a-Si3N4 slab terminated by NH2 (4.3 nm⁻²) and NH (4.3 nm⁻²), reaction Ru(tmm)(CO)3 → Ru(tmm)(CO)2* + CO (Ru(tmm)(CO)3 = tricarbonyl(trimethylenemethane)ruthenium) at a full inhibitor layer of benzotriazole (bound by benzotriazole + NH2* → C6H4N3* + NH3; 3.4 per nm²), less one molecule per cell,, 1.16 nm² slab cell, gas phase at 10 Pa
functional: transition-state theory on ωB97M-V//r²SCAN+rVV10
remark: not checked against measurements; an unconfirmed saddle; its edge-sharing tetrahedra may be unusually reactive; one patch of a glass that a learned potential made; the slab has a lower form; with estimated vibrations
log10 of the site-normalized net reaction rate in s⁻¹ at 150 °C, with competing channels neglected: -10.8
log10 of the site-normalized net reaction rate in s⁻¹ at 250 °C, with competing channels neglected: -8.8
log10 of the site-normalized net reaction rate in s⁻¹ at 350 °C, with competing channels neglected: -7.4

a-SiO2 with an OH site density of 4.1 sites/nm², reaction O-H* + Ru(EtCp)(NC4H4) → O-Ru(EtCp)* + pyrrole (Ru(EtCp)(NC4H4) = (ethylcyclopentadienyl)(pyrrolyl)ruthenium) at a full inhibitor layer of bis(dimethylamino)dimethylsilane (bound by SiMe2(NMe2)2 + H* → SiC4H12N* + C2H7N; 2.1 per nm²), less one molecule per cell,, 1.45 nm² slab cell, gas phase at 10 Pa
functional: transition-state theory on ωB97M-V//r²SCAN+rVV10
remark: not checked against measurements; no saddle was found; one patch of a glass that a learned potential made; the products lie above the transition state; the reference layer relaxed to a lower form; the slab has a lower form; with estimated vibrations
log10 of the site-normalized net reaction rate in s⁻¹ at 150 °C, with competing channels neglected: -10.5
log10 of the site-normalized net reaction rate in s⁻¹ at 250 °C, with competing channels neglected: -7.8
log10 of the site-normalized net reaction rate in s⁻¹ at 350 °C, with competing channels neglected: -6.0

a-Al2O3 with an OH site density of 7.2 sites/nm², reaction OH* + HCOOH → O2CH* + H2O, 1.11 nm² slab cell, gas phase at 10 Pa
functional: transition-state theory on ωB97M-V//r²SCAN+rVV10
remark: r2SCAN+rVV10 missed its lab check on sticking probabilities; includes a surface proton's move; one patch of a glass that a learned potential made; other bonds change too; the slab has a lower form; with estimated vibrations
log10 of the site-normalized net reaction rate in s⁻¹ at 150 °C, with competing channels neglected: 4.2
log10 of the site-normalized net reaction rate in s⁻¹ at 250 °C, with competing channels neglected: 4.4
log10 of the site-normalized net reaction rate in s⁻¹ at 350 °C, with competing channels neglected: 4.2
log10 of the site-normalized net reaction rate in s⁻¹ at 450 °C, with competing channels neglected: 4.1

Cu2O(100) with bridging OH at an areal density of 5.6/nm², standing in for copper's native oxide, reaction HfCl4 → HfCl3* + Cl* at a full inhibitor layer of ethanol (bound by EtOH + OH* → C2H5O* + H2O; 5.6 per nm²), less one molecule per cell,, 1.43 nm² slab cell, gas phase at 10 Pa
functional: transition-state theory on r²SCAN+rVV10
remark: not checked against measurements; a higher saddle may lie on the way; a product has no bond to the surface, and might desorb; the product can fall back, so it assumes a further step that takes 1 s; with estimated vibrations
log10 of the site-normalized net reaction rate in s⁻¹ at 150 °C, with competing channels neglected: 4.1
log10 of the site-normalized net reaction rate in s⁻¹ at 250 °C, with competing channels neglected: 2.4
log10 of the site-normalized net reaction rate in s⁻¹ at 350 °C, with competing channels neglected: 0.0

clean Ru(0001) surface, reaction Ru(EtCp)(dmpd) → C14H19Ru* + H* (by C-H scission; Ru(EtCp)(dmpd) = (2,4-dimethylpentadienyl)(ethylcyclopentadienyl)ruthenium) at a full inhibitor layer of acetylacetone (enol) (bound by Hacac → C5H7O2* + ½ H2; 2.5 per nm²), 1.57 nm² slab cell, gas phase at 10 Pa
functional: transition-state theory on r²SCAN+rVV10
remark: not checked against measurements; assumes that the H is carried off; the inhibitors move aside, over an unknown barrier; with estimated vibrations
log10 of the site-normalized net reaction rate in s⁻¹ at 150 °C, with competing channels neglected: -8.0
log10 of the site-normalized net reaction rate in s⁻¹ at 250 °C, with competing channels neglected: -6.7
log10 of the site-normalized net reaction rate in s⁻¹ at 350 °C, with competing channels neglected: -5.7

a-HfO2 with an OH site density of 6.7 sites/nm², reaction O-H* + HfCp2Me2 → O-Hf(C5H5)2Me* + CH4 (HfCp2Me2 = bis(cyclopentadienyl)dimethylhafnium) at a full inhibitor layer of bis(dimethylamino)dimethylsilane (bound by SiMe2(NMe2)2 + H* → SiC4H12N* + C2H7N; 1.7 per nm²), 1.19 nm² slab cell, gas phase at 10 Pa
functional: transition-state theory on rev-vdW-DF2//r²SCAN+rVV10
remark: not checked against measurements; one patch of a glass that a learned potential made; with estimated vibrations
log10 of the site-normalized net reaction rate in s⁻¹ at 150 °C, with competing channels neglected: -22.3
log10 of the site-normalized net reaction rate in s⁻¹ at 250 °C, with competing channels neglected: -18.5
log10 of the site-normalized net reaction rate in s⁻¹ at 350 °C, with competing channels neglected: -16.0

Si(100)-(2×1), with one H on each dimer atom, reaction Si-H* + Ru(PhEt)(Et-chd) → Si-Ru(PhEt)(Et-chd·H)* (Ru(PhEt)(Et-chd) = (1-ethyl-1,4-cyclohexadiene)(ethylbenzene)ruthenium), 1.18 nm² cell, gas at 10 Pa
functional: transition-state theory on r²SCAN+rVV10
remark: this method missed its lab check on sticking probabilities; a lower path may exist; crowded by its periodic images; the product can fall back, so it assumes a further step that takes 1 s; with estimated vibrations
log10 of the site-normalized net reaction rate in s⁻¹ at 150 °C, with competing channels neglected: -14.2
log10 of the site-normalized net reaction rate in s⁻¹ at 250 °C, with competing channels neglected: -12.3
log10 of the site-normalized net reaction rate in s⁻¹ at 350 °C, with competing channels neglected: -11.1
log10 of the site-normalized net reaction rate in s⁻¹ at 450 °C, with competing channels neglected: -11.5

amorphous WO3 with 4.1 OH per nm² (a model of tungsten's native oxide), reaction Hf(NMe2)4 → HfC8H24N4(H2)* (in which the surface's O-H bond parts, with what it took from the surface in brackets; Hf(NMe2)4 = tetrakis(dimethylamido)hafnium) at a full inhibitor layer of acetic acid (bound by AcOH + OH* → C2H3O2* + H2O; 3.4 per nm²), less one molecule per cell,, 1.46 nm² cell, gas at 10 Pa
functional: transition-state theory on r²SCAN+rVV10
remark: not checked against measurements; one patch of a glass that a learned potential made; with estimated vibrations
log10 of the site-normalized net reaction rate in s⁻¹ at 150 °C, with competing channels neglected: 3.8
log10 of the site-normalized net reaction rate in s⁻¹ at 250 °C, with competing channels neglected: 2.3
log10 of the site-normalized net reaction rate in s⁻¹ at 350 °C, with competing channels neglected: 1.1

bare W(110), reaction MeSH → SMe* + H* (by S-H scission; MeSH = methanethiol), 1.13 nm² cell, gas at 10 Pa
functional: transition-state theory on rev-vdW-DF2//r²SCAN+rVV10
remark: this method missed its lab check on sticking probabilities; an upper limit; no saddle was found
log10 of the site-normalized net reaction rate in s⁻¹ at 150 °C, with competing channels neglected: 4.6
log10 of the site-normalized net reaction rate in s⁻¹ at 250 °C, with competing channels neglected: 4.5
log10 of the site-normalized net reaction rate in s⁻¹ at 350 °C, with competing channels neglected: 4.5
log10 of the site-normalized net reaction rate in s⁻¹ at 450 °C, with competing channels neglected: 4.5

amorphous MoO3 with 4.1 OH/nm² (model of the native oxide on Mo), reaction O-H* + MoCl5 → O-MoCl4* + HCl at a full inhibitor layer of ethanol (bound by EtOH + OH* → C2H5O* + H2O; 3.4 per nm²), 1.46 nm² slab cell, gas phase at 10 Pa
functional: transition-state theory on HSE06-D3(BJ)//r²SCAN+rVV10
remark: not checked against measurements; from a constrained structure, not a true saddle; one patch of a glass that a learned potential made; the products lie above the transition state; with estimated vibrations
log10 of the site-normalized net reaction rate in s⁻¹ at 250 °C, with competing channels neglected: 2.2
log10 of the site-normalized net reaction rate in s⁻¹ at 400 °C, with competing channels neglected: 1.6
log10 of the site-normalized net reaction rate in s⁻¹ at 550 °C, with competing channels neglected: 1.3

Cl-terminated Si0.5Ge0.5(100)-(2×1) (one Cl per dimer atom), reaction Cl* + SiH2Cl2 → H* + SiHCl3, 1.22 nm² slab cell, gas phase at 10 Pa
functional: transition-state theory on rev-vdW-DF2//r²SCAN+rVV10
remark: this method missed its lab check on sticking probabilities; one random arrangement of the alloy
log10 of the site-normalized net reaction rate in s⁻¹ at 150 °C, with competing channels neglected: -13.0
log10 of the site-normalized net reaction rate in s⁻¹ at 250 °C, with competing channels neglected: -10.5
log10 of the site-normalized net reaction rate in s⁻¹ at 350 °C, with competing channels neglected: -8.8
log10 of the site-normalized net reaction rate in s⁻¹ at 450 °C, with competing channels neglected: -7.6

bare Cu(111), reaction SiH2I2 → SiH2I* + I*, 0.88 nm² cell, gas at 10 Pa
functional: transition-state theory on r²SCAN+rVV10
remark: this method missed its lab check on sticking probabilities; an upper limit; no saddle was found; the adsorbed molecule has a nearly broken bond
log10 of the site-normalized net reaction rate in s⁻¹ at 150 °C, with competing channels neglected: 4.2
log10 of the site-normalized net reaction rate in s⁻¹ at 250 °C, with competing channels neglected: 4.1
log10 of the site-normalized net reaction rate in s⁻¹ at 350 °C, with competing channels neglected: 4.1
log10 of the site-normalized net reaction rate in s⁻¹ at 450 °C, with competing channels neglected: 4.1